First-principles data

Task: estimate the BEEF-vdW against the same mixture relaxed again result for CoPdSb2 (space group P-3m1) (compare: mixture).
Answer: reaction energy for formation from competing phases with the BEEF-vdW functional 17 meV/atom